Calculated properties

[G0W0 from HSE06 with spin-orbit coupling] BaSn2S2 (No. 164), start: HSE06: G0W0 class margin = 0.00 eV, E_inv (G0W0, negative for inverted bands) = 0.00 eV, persistent inversion energy in the single-shot GW approximation = 0.00 eV
[G0W0 from HSE06 with spin-orbit coupling] LiBiCdGeTe4 (Pmmm), start: HSE06: G0W0 class margin = 0.09 eV
[G0W0 from HSE06 with spin-orbit coupling] HgIn2GeAs4 (No. 121), start: HSE06: G0W0 class margin = 0.04 eV, E_inv (G0W0, negative for inverted bands) = -0.04 eV
[G0W0's levels and their symmetry (from r²SCAN, with HSE06's spin-orbit coupling)] MgPdTe (No. 216), start: r²SCAN: G0W0 class margin = 0.59 eV, E_inv (G0W0, negative for inverted bands) = -1.48 eV
[G0W0 from HSE06 with spin-orbit coupling] IrCdIn (No. 15), start: HSE06: G0W0 class margin = 0.25 eV, E_inv (G0W0, negative for inverted bands) = 0.25 eV, persistent inversion energy in the single-shot GW approximation = 0.25 eV
[G0W0 from HSE06 with spin-orbit coupling] Sr2CaPbO (P4/mmm), start: HSE06: G0W0 class margin = 0.47 eV, E_inv (G0W0, negative for inverted bands) = -0.58 eV, persistent inversion energy in the single-shot GW approximation = -0.47 eV
[G0W0 from HSE06 with spin-orbit coupling] ZnGaAsPo (No. 160), start: HSE06: G0W0 class margin = 0.49 eV
[G0W0 from HSE06 with spin-orbit coupling] NaLiInGe (No. 164), start: HSE06: G0W0 class margin = 0.40 eV, E_inv (G0W0, negative for inverted bands) = -0.40 eV, persistent inversion energy in the single-shot GW approximation = -0.40 eV
[G0W0 from HSE06 with spin-orbit coupling] RbCdInBi2 (No. 11), start: HSE06: G0W0 class margin = 0.14 eV, E_inv (G0W0, negative for inverted bands) = -0.14 eV, persistent inversion energy in the single-shot GW approximation = -0.14 eV
[G0W0 from HSE06 with spin-orbit coupling] ZnSnSb2 (No. 51), start: HSE06: G0W0 class margin = 0.38 eV, E_inv (G0W0, negative for inverted bands) = -0.38 eV, persistent inversion energy in the single-shot GW approximation = -0.38 eV
[G0W0 from HSE06 with spin-orbit coupling] In2SnTe (No. 51), start: HSE06: G0W0 class margin = 0.29 eV, E_inv (G0W0, negative for inverted bands) = -0.93 eV, persistent inversion energy in the single-shot GW approximation = -0.29 eV
[G0W0 from HSE06 with spin-orbit coupling] Sb4Te3 (No. 166), start: HSE06: G0W0 class margin = 0.80 eV, E_inv (G0W0, negative for inverted bands) = -1.02 eV, persistent inversion energy in the single-shot GW approximation = -0.80 eV
[G0W0 from HSE06 with spin-orbit coupling] BaMgPb (No. 129), start: HSE06: G0W0 class margin = 0.05 eV, E_inv (G0W0, negative for inverted bands) = -0.05 eV, persistent inversion energy in the single-shot GW approximation = -0.05 eV
[G0W0 from HSE06 with spin-orbit coupling] CdSnAs (R-3m), start: HSE06: G0W0 class margin = 0.14 eV